First-principles data

At the HSE06 hybrid DFT level, interstitial H near the interface of SiO2 on Si0.75Ge0.25(110) strained to Si (1.3 Å into the amorphous SiO2 from interface 1, bonded to 1 O at charge +1, bonded to 1 Si at charge -1) (remark: one site in one model; a metastable level; its rebonding leaves an atom further out short of a bond; this method missed its lab check) shows a defect transition level (+1/0) above EV of Si0.75Ge0.25 of 0.67 eV, a distance below the Si0.75Ge0.25 CBM of the Fermi level at which charge states +1 and 0 have equal formation energy of 0.23 eV, a defect level (+1/0) above EV of a-SiO2 of 4.48 eV, an EC − Et (+1/0, a-SiO2) of 2.99 eV, a defect transition level (0/-1) above EV of Si0.75Ge0.25 of 0.26 eV and a distance below the Si0.75Ge0.25 CBM of the Fermi level at which charge states 0 and -1 have equal formation energy of 0.63 eV.
According to HISS, In on Si's site with added H near the interface of pseudomorphic Si0.75Ge0.25 on Si(001) (3.4 Å into the Si from interface 1) (remark: one site in one model; one charge is only metastable; the passivant doesn't stay bonded at the defect; the same calculation in HSE06 missed its lab check) has a defect transition level (0/-1) above EV of Si0.75Ge0.25 of 2.14 eV and a defect transition level (0/-2) above EV of Si0.75Ge0.25 of 1.45 eV.